ScGe2 (scandium digermanide) (Cmcm, orthorhombic), face: (0 1 0) by DFT (r2SCAN) (remark: with most of the surface rearranged) → {010} Wulff area fraction 0.0 %